With r²SCAN, we obtain for BaF (space group I-43m) a nearest neighbours (Ba–F) of 2.61 Å. Calculations on Na (space group Im-3m) with rev-vdW-DF2 yield a bulk modulus of 8 GPa. As measured, Na (Im-3m) has a bulk modulus of 6.3 GPa (293 K). With r²SCAN, we obtain for a substitutional C impurity at the O site neighboring a substitutional Al impurity at the Si site (CO–AlSi) in alpha-quartz SiO2 a binding energy (positive if they attract) (Al_Si(-1) + C_O(+2) → Al_Si–C_O(+1)) of 2.90 eV. Calculations on a native Rb interstitial (Rb_i) in RbTmP4O12 (space group P2_1/c) (in the growth that favours it most) with r2SCAN with HSE06 band edges (remark: further charges may be stable) yield a formation energy with Fermi level at valence band top (charge +1) of -1.85 eV. With r2SCAN+rVV10, we obtain for Li2HgSI2 (space group Cmc2_1) a field gradient Vzz (Hg) of -65.8 ×10²¹ V/m² and a field gradient's asymmetry (Hg) of 0.01. With HSE, we obtain for PbHoInBr6 (space group P-31c) (remark: 4f levels left out) a calculated band gap with spin-orbit coupling of 3.09 eV and a calculated least direct gap with spin-orbit coupling of 3.10 eV. With HSE, we obtain for a substitutional Ba impurity at the Si site (BaSi) in 3C-SiC (space group F-43m) a zero phonon line (hole capture at charge 0) of 1.31 eV, a relaxation energy (hole capture at charge 0) of 0.45 eV, a mean phonon energy (hole capture at charge 0) of 73 meV, a lower bound on the Huang Rhys factor (hole capture at charge 0) of 6.1, a classical barrier to nonradiative capture (hole capture at charge 0) of 0.42 eV and an emission peak if radiative (hole capture at charge 0) of 0.86 eV. Calculations on Fe4Pt5 (space group I4/mmm) with r2SCAN + SOC yield a magnetic anisotropy constant of -0.85 MJ/m³ and a magnetic anisotropy energy of -0.17 meV per magnetic atom. With r²SCAN, we obtain for LaO(O2) (space group Cmcm) a vibrational entropy (50 K) of 7.2 J/(mol K). Calculations on TcO3F (space group P21/c) (at 300 K) with r2SCAN+rVV10 yield a median free path (heat carriers) of 9.6 nm. With r2SCAN + SOC, we obtain for Co4PdPt3 (space group C2/m) a magnetic anisotropy constant of 2.75 MJ/m³, a magnetic anisotropy energy of 0.46 meV per magnetic atom, a magnetic anisotropy field of 6.8 T, a magnetic hardness parameter of 1.83 and a bound on the energy product of 206 kJ/m³. With r2SCAN+rVV10, we obtain for iridium-193 Mössbauer spectra of KNaIrBr6 (space group P312) a quadrupole splitting (Ir) of 2.70 mm/s, a field gradient Vzz (Ir) of 17.5 ×10²¹ V/m² and a field gradient's asymmetry (Ir) of 0.00. Calculations on NbO(PO4) (space group Pna2_1) (at 300 K) with r²SCAN yield a four phonon percent of heat carrying phonons scattering of 19. With r2SCAN + SOC, we obtain for CaCrFeP2 (space group I-4m2) a magnetic anisotropy constant of 0.11 MJ/m³ and a magnetic anisotropy energy of 0.028 meV per magnetic atom. Calculations on a tetragonal AgAlSe2(101)/chalcopyrite MgGeAs2(101) heterostructure, fit 2 with r2SCAN+rVV10 with dielectric-dependent hybrid r2SCAN band edges (remark: this method missed its lab check) yield a conduction offset (film less substrate) of 0.12 eV. Calculations on a chemically disordered alloy of MgxCu1−xWO4 (x = 0.25) (space group P2/c) with r²SCAN (remark: The cell didn't keep the structure that is given, since it was strained by 6%, so its values are those of a distorted form) yield a net spin moment of 0.00 μB/atom and a volume above Vegard's law of -0.1 %. With r2SCAN with HSE06 band edges, we obtain for a substitutional Cl impurity at the F site (ClF) in LiAuF4 (space group C2/c) (site 8f at 0.13 0.34 0.18, in the growth that favours it most) a formation energy with Fermi level at valence band top (charge +1) of -0.14 eV. Calculations on FeCoGeSi (space group P2_1) with r2SCAN + SOC yield a magnetic anisotropy constant of 0.070 MJ/m³ and a magnetic anisotropy energy of 0.020 meV per magnetic atom. With HSE06 + SOC, we obtain for electrons in LiYF4 (space group I41/a) a Seebeck coefficient at 600 K (doping 1e+18 per cm³) of -626 μV/K, a Seebeck coefficient at 600 K (doping 1e+19 per cm³) of -430 μV/K, a Seebeck coefficient at 600 K (doping 1e+20 per cm³) of -248 μV/K and a Seebeck coefficient at 600 K (doping 1e+21 per cm³) of -125 μV/K. With r2SCAN+rVV10 shifted to the HSE06 gap, we obtain for C12H14N2O2 (space group P-1) a Abbe number of 8.4. With r2SCAN + SOC, we obtain for Rh3Pd2Pt4 (space group C2/m) an orbital moments (spins along [0.11 0 1], Pd) of 0.029 μB and an orbital moments (spins along b, Pd) of 0.019 μB. Calculations on Pd6PtAg2 (space group C2/m) with r²SCAN yield a field gradient Vzz (Pt) of -0.96 ×10²¹ V/m² and a field gradient's asymmetry (Pt) of 0.77. Calculations on Ba2BiInSe5 (space group Cmc21) with r2SCAN + SOC yield a undoped conductivity over relaxation time (600 K) of 1.4e-05 ×10¹⁸ per Ω m s. Calculations on K2PtAs2 (space group Cmcm) with r2SCAN + SOC (remark: The undoped crystal's own electrons and holes change the coefficient by 10 μV/K or more up to 10¹⁸ per cm³ at 300 K, up to 10²⁰ at 600 K and up to 10²⁰ at 900 K, and the second set's often at heavier doping and lower temperature too. Those values, of which some even have their sign reversed, hang on the gap, and on giving electrons and holes the same relaxation time. r2SCAN usually makes a gap too narrow) yield a undoped Seebeck coefficient (c, 300 K) of 647 μV/K and a undoped Seebeck coefficient (c, 600 K) of 386 μV/K. Calculations on interstitial Co in amorphous Ta2O5 (mean over sites) with HSE (remark: this method missed its lab check; a learned potential made the glass; only 3 of 6 sites gave a value) yield a vertical level above valence band (charge 0 to +1) of 3.63 eV and a vertical level below conduction band (charge 0 to +1) of 1.23 eV. Calculations on Na3PmBi2Te6 (space group C2/m) with r2SCAN+rVV10 (remark: 4f levels left out) yield a calculated band gap with spin-orbit coupling of 1.23 eV and a calculated least direct gap with spin-orbit coupling of 1.38 eV. With r2SCAN+rVV10, we obtain for YMgTe2 (space group Amm2) a field gradient Vzz (Mg) of -1.04 ×10²¹ V/m², a field gradient's asymmetry (Mg) of 0.19, a quadrupole coupling size (Mg) of 5.00 MHz and a highest NQR line (Mg) of 1.49 MHz. With r2SCAN + SOC, we obtain for electron carriers in InGa5As4 (space group R3m) (remark: The undoped crystal's own electrons and holes change the coefficient by 10 μV/K or more up to 10²¹ per cm³ at 300 K, up to 10²¹ at 600 K and up to 10²¹ at 900 K, and the second set's often at heavier doping and lower temperature too. Those values hang on the overlap, and on giving electrons and holes the same relaxation time. r2SCAN can close a real gap. HSE06 gives these bands no gap) a Seebeck coefficient at 600 K (doping 1e+18 per cm³) of -6 μV/K and a Seebeck coefficient at 600 K (doping 1e+19 per cm³) of -6 μV/K. With r2SCAN+rVV10, we obtain for BaYAuTe3 (space group Cmcm) a field gradient Vzz (Au) of 4.64 ×10²¹ V/m², a field gradient's asymmetry (Au) of 0.88, a quadrupole coupling size (Au) of 61.3 MHz and a highest NQR line (Au) of 34.4 MHz. With r²SCAN, we obtain for the 197Au Mössbauer spectrum of Mg6AuAl2 (space group P-62m) a quadrupole splitting (Au) of 1.41 mm/s, a field gradient Vzz (Au) of 13.3 ×10²¹ V/m² and a field gradient's asymmetry (Au) of 0.00. Calculations on LaFeC2 (space group Amm2) with r2SCAN + SOC yield an orbital moments (spins along [0 0.32 1], Fe) of 0.044 μB and an orbital moments (spins along a, Fe) of 0.029 μB. Calculations on MnTi2S6 (space group C2/m) with r2SCAN + SOC yield an orbital moments (spins along b, Mn) of 0.004 μB and an orbital moments (spins along [0.48 0 1], Mn) of 0.003 μB.